DFT results

* rhombohedral NaBO2 [R-3c]: DFT-r2SCAN square root of the per-axis mean-square displacement (MSD) of Na at 298 K 0.124 Å, square root of the per-axis mean-square displacement (MSD) of B at 298 K 0.099 Å, square root of the per-axis mean-square displacement (MSD) of O at 298 K 0.116 Å
* tetragonal ZnGaAlTe4 [I-4]: r²SCAN+rVV10 square root of the per-axis mean-square displacement (MSD) of Zn at 298 K 0.123 Å, square root of the per-axis mean-square displacement (MSD) of Ga at 298 K 0.110 Å, square root of the per-axis mean-square displacement (MSD) of Al at 298 K 0.112 Å, square root of the per-axis mean-square displacement (MSD) of Te at 298 K 0.108 Å
* tetragonal CaFe2As2 [I4/mmm]: DFT-r2SCAN square root of the per-axis mean-square displacement (MSD) of Ca at 298 K 0.125 Å, square root of the per-axis mean-square displacement (MSD) of Fe at 298 K 0.104 Å, square root of the per-axis mean-square displacement (MSD) of As at 298 K 0.104 Å
* triclinic CeB2O4Cl [P-1]: r²SCAN+U square root of the per-axis mean-square displacement (MSD) of Ce at 298 K 0.079 Å, square root of the per-axis mean-square displacement (MSD) of B at 298 K 0.083 Å, square root of the per-axis mean-square displacement (MSD) of O at 298 K 0.097 Å, square root of the per-axis mean-square displacement (MSD) of Cl at 298 K 0.122 Å
* trigonal CoMnWO6 [P-31c]: r²SCAN+U square root of the per-axis mean-square displacement (MSD) of Co at 298 K 0.074 Å, square root of the per-axis mean-square displacement (MSD) of Mn at 298 K 0.061 Å, square root of the per-axis mean-square displacement (MSD) of W at 298 K 0.062 Å, square root of the per-axis mean-square displacement (MSD) of O at 298 K 0.072 Å
* trigonal TmAgTe2 [P-3m1]: r²SCAN+rVV10 square root of the per-axis mean-square displacement (MSD) of Ag at 298 K 0.165 Å, square root of the per-axis mean-square displacement (MSD) of Tm at 298 K 0.097 Å, square root of the per-axis mean-square displacement (MSD) of Te at 298 K 0.097 Å
* rhombohedral CdGaPS [R3m]: DFT-r2SCAN square root of the per-axis mean-square displacement (MSD) of Cd at 298 K 0.118 Å, square root of the per-axis mean-square displacement (MSD) of Ga at 298 K 0.092 Å, square root of the per-axis mean-square displacement (MSD) of P at 298 K 0.088 Å, square root of the per-axis mean-square displacement (MSD) of S at 298 K 0.103 Å
* rhombohedral LaCr3(BO3)4 [R32]: r²SCAN+U square root of the per-axis mean-square displacement (MSD) of La at 298 K 0.079 Å, square root of the per-axis mean-square displacement (MSD) of Cr at 298 K 0.058 Å, square root of the per-axis mean-square displacement (MSD) of B at 298 K 0.068 Å, square root of the per-axis mean-square displacement (MSD) of O at 298 K 0.081 Å
* Li4Ba3As4 [Immm]: DFT-r2SCAN square root of the per-axis mean-square displacement (MSD) of Li at 298 K 0.145 Å, square root of the per-axis mean-square displacement (MSD) of Ba at 298 K 0.107 Å, square root of the per-axis mean-square displacement (MSD) of As at 298 K 0.100 Å
* tetragonal CoAsO4 [I41md]: r²SCAN+U square root of the per-axis mean-square displacement (MSD) of Co at 298 K 0.046 Å, square root of the per-axis mean-square displacement (MSD) of As at 298 K 0.049 Å, square root of the per-axis mean-square displacement (MSD) of O at 298 K 0.064 Å
* triclinic LiCo(SO4)F [P-1]: r²SCAN+U square root of the per-axis mean-square displacement (MSD) of Li at 298 K 0.132 Å, square root of the per-axis mean-square displacement (MSD) of Co at 298 K 0.086 Å, square root of the per-axis mean-square displacement (MSD) of S at 298 K 0.080 Å, square root of the per-axis mean-square displacement (MSD) of O at 298 K 0.107 Å, square root of the per-axis mean-square displacement (MSD) of F at 298 K 0.102 Å
* Tb3FeGaS7 [P63]: DFT-r2SCAN square root of the per-axis mean-square displacement (MSD) of Tb at 298 K 0.093 Å, square root of the per-axis mean-square displacement (MSD) of Fe at 298 K 0.108 Å, square root of the per-axis mean-square displacement (MSD) of Ga at 298 K 0.089 Å, square root of the per-axis mean-square displacement (MSD) of S at 298 K 0.091 Å